## BaSr$_5$Au$_4$Zn$_4$As$_8$ (C2/m, no. 12), at 2 gigapascals
PBEsol results
cell volume per atom: 23.0 Å³/atom

## UNi$_4$Al (F$\bar{4}$3m, no. 216)
HSE06 results
cell volume per atom: 13.1 Å³/atom

## Si$_2$HCl$_5$ (P2$_1$/c, no. 14), at 1.5 gigapascals
rVV10 results
cell volume per atom: 22.8 Å³/atom

## GaSCl (R3m, no. 160)
r2SCAN+D3(BJ) results
cell volume per atom: 23.2 Å³/atom

## TaW$_3$Se$_8$ (Imm2, no. 44), uniaxially strained by +1.5% along [100]
GFN1-xTB (tight binding) results
cell volume per atom: 18.7 Å³/atom

## BaSr$_3$SeTe$_3$ (Amm2, no. 38)
r2SCAN results
cell volume per atom: 37.5 Å³/atom

## VTaS4 (P2/c)
r2SCAN results
cell volume per atom: 18.3 Å³/atom

## NbNi$_2$Rh$_3$Al$_2$ (P3m1, no. 156)
PET-OMat-S (machine-learned potential) results
cell volume per atom: 14.2 Å³/atom

## Ba3Ag3AlCd2Ge6 (F222)
r2SCAN results
cell volume per atom: 23.5 Å³/atom

## Ti$_3$MoN$_4$ (R$\bar{3}$m, no. 166), (0001)-plane biaxial strain: +3%
MACE-MPA-0 (machine-learned potential) results
cell volume per atom: 10.0 Å³/atom

## CsKInBi (R3m)
r2SCAN results
cell volume per atom: 44.4 Å³/atom

## TiNb2AlC2 (P63/mmc)
r2SCAN results
cell volume per atom: 13.1 Å³/atom